Computed values

| crystal | symmetry | case | functional | remark | result |
|---|---|---|---|---|---|
| product complex (PC) for the ligand exchange InF3(g) + Ga(CH3)3(g) → In(CH3)F2(g) + Ga(CH3)2F(g) | - | singlet | ωB97M-V//ωB97X-D3(BJ) | not checked against measurements | enthalpy relative to the separated reactants at 298 K -281.0 kJ mol⁻¹ |
| breaking of the Zr-O bond in a cluster model of ZrO2, Zr(OH)F2-OZr(OH)3, on reaction with H3PO4 in the aqueous phase | - | 3 further explicit waters, etchant at 1 mol/L, a path on which the metal first binds the new group | B3LYP-D4/C-PCM | this method missed its lab check; the metal has fewer neighbors than in many solids, so may react far more easily than its film; the metal may hold too few waters; ωB97M-V's barriers on metals are below measured ones; forms with a further bridge, which can be much lower, were left out | free-energy increase ΔG at 25 °C between the two states identified by ωB97M-V as setting the barrier 72.7 kJ mol⁻¹ |
| (0001) face of beta-Si3N4 bearing 6.0 NH2 and 6.0 NH species per square nanometre | - | C atom (in a molecule with no bond to the surface; bonded to 3 H and O; one of 3 alike) of intact adsorbed SiPh(OMe)3, coverage 0.67 per nm² | PBEsol ΔSCF on r²SCAN+rVV10 geometries | its lab check passed, but had no case like this | C 1s binding energy (referenced to the vacuum level of the adsorbate-free surface, calibrated to one measured line) 291.17 eV |
| CoCl on Al/Co-terminated CoAl(110) with 6.6 preadsorbed H atoms/nm² | - | 0.91 nm² cell | optB88-vdW//rev-vdW-DF2 | the same calculation in rev-vdW-DF2 missed its lab check on clean surfaces | E_form (ref. Co(s), HCl(g), H2(g)) -0.53 eV |
| amorphous Ga-Zn oxide (Ga:Zn = 1:1) | - | O atom (bonded to 2 Ga and 1 Zn; 2.62 Å from the defect) at interstitial H (charge -1; as a hydroxyl; nearest metals Zn at 2.5 Å, Zn at 2.6 Å, Zn at 3.0 Å, Ga at 3.0 Å and Zn at 3.2 Å) | r2SCAN | such values missed their lab check; a learned potential made the glass; metals trap two of the electrons | ¹⁷O quadrupolar coupling constant C_Q 5.21 MHz; EFG tensor asymmetry 0.64 |
| H-terminated 4H-SiC(000-1) | - | reaction CH4(g) + H* → CH3* + H2(g) (exchange with a surface group; the two bonds swap partners) at a surface C atom, 0.98 nm² cell | HSE06-D3(BJ)//r²SCAN+rVV10 | its k-points omit Γ, so the gap may be too wide | computed HOMO–LUMO gap of the thin slab before reaction (including surface states) 3.81 eV; slab HOMO energy vs. vacuum before reaction -4.56 eV; position of the initial slab's lowest empty electronic state relative to E_vac -0.75 eV |
| InGaZnO4 (R3m) doped with scandium to 7.7×10²⁰ atoms/cm³ (6.25% of the zinc sites) | - | crystal with Ga and Zn in separate layers, periodic array of neutral dopants, at the undoped r2SCAN lattice, no spin-orbit coupling | r2SCAN | not checked against measurements | computed undoped host band gap 1.746 eV |
| alpha-Al2O3 | No. 167 | Al-site Mg paired with O-site C, charge -1, spin 1, about C1 symmetry, nucleus: Mg with 5 O at 1.93 to 2.17 Å and 1 C at 2.20 Å, part of the defect, 2.2 Å from the atom with the most spin | PBEsol on HSE06 geometries | - | e²qQ/h for ²⁵Mg 4.94 MHz; spin density integrated over the atom's Voronoi cell 0.056 electrons |
| PtSSe monolayer on a GaS monolayer in AbbA CbA stacking, with PtSSe ordered Se-Pt-S from the bottom | - | sites lettered from the bottom, anions in capitals, strained to a common lattice | optB86b-vdW | not checked against measurements | electrostatic potential difference (vacuum above minus vacuum below) -847.3 mV; ω_shear (rigid layers) 15.6 cm⁻¹; interlayer breathing mode of rigid layers 25.4 cm⁻¹ |
| surface reaction cyclo[CCCHCHCCHCHCH](a) → CHCHCCCHCHCCH(a) on the Rh(100) facet | - | - | RPBE//rev-vdW-DF2 | not checked against measurements | reaction energy relative to isolated adsorbed species, without coadsorbate interactions -1.14 eV |
| reaction SiCl* → Cl* + Si* on Ni-terminated δ-Ni2Si(100) (axes b < a < c) precovered with 15.3 Si per nm² | - | 1.05 nm² cell | r²SCAN+rVV10//rev-vdW-DF2 | not checked against measurements; the surface itself rearranges | reaction energy relative to isolated adsorbed species, without coadsorbate interactions -0.15 eV |
| Ta2C | P-3m1 | N trapped at a vacancy of C | r2SCAN | not checked against measurements | log₁₀ cv for 50% N trapping at 100 °C (cv in vacancies per host atom) -43.9; log₁₀ cv for 50% N trapping at 400 °C (cv in vacancies per host atom) -24.6; log₁₀ cv for 50% N trapping at 800 °C (cv in vacancies per host atom) -15.6 |
| amorphous-phase GeSe | - | reaction Ge-Se + HF → Ge-F + H-Se of one molecule with one Ge-Se bond, at one 2.4 Å bond picked as typical, with the attacked Ge bonded to 4 Se, and the leaving Se to 2 Ge at an angle of 98° to the bond, at the transition state | r²SCAN+rVV10 | a learned potential made the glass; the highest of 2 saddles | Bader atomic charge Q of the attacked germanium centre 1.10 e; QTAIM charge of the leaving Se atom -0.32 e; Bader effective charge of the F atom originating from the molecule -0.76 e; Bader charge q(H) of the transferred atom 0.25 e |
| parallel bilayer of CdI2-type CaCl2 midway between AbC AbC and AbC BcA stacking | - | sites lettered from the bottom, anions in capitals | LDA | not checked against measurements | stacking energy relative to AbC AbC 8.88 meV per unit cell; perpendicular distance between facing atomic planes of neighbouring layers 2.935 angstrom |
| gas-phase ligand exchange between GeH2Cl2 and AlH3 to form GeH3Cl and AlH2Cl | - | - | ωB97X-D3(BJ) | - | bond length r(Ge–Cl) (reactant 1, reacting bond) 2.14 angstrom; Mayer bond order in reactant 1 of the Ge–Cl bond involved in the reaction 1.05; Ge Hirshfeld charge (first reactant) 0.38 e; r(Al-H) for the reacting bond of reactant 2 1.59 angstrom; BO_Mayer(Al–H) of the reacting bond in reactant 2 0.95; charge on the aluminum centre in the second reactant by Hirshfeld partitioning 0.49 e |
| amorphous Si2N2O with 1.7 NH2, 3.4 OH and 3.4 NH per nm² | - | surface O atom (bonded to H and Si, and to In of the adsorbate; donating an H bond to N; 1.0 Å below the adsorbate-free surface's top heavy atom) beside intact adsorbed InMe3, coverage 0.85 per nm² | r²SCAN+rVV10 | one small patch, and a learned potential made the glass; the surface is metastable, as it has a lower form | r(O-H) 0.98 angstrom; r(O-Si) 1.66 angstrom; O–In bond length to the adsorbate 2.37 angstrom; d(H···N) of the donated H-bond 2.10 angstrom |